Computed values

WC run on In₂BaO₄ (I4₁/amd), P_O center, 1/16 substitution finished: net spin magnetic moment per cell = 1 Bohr magnetons, highest spin moment of any atom = 0.599 Bohr magnetons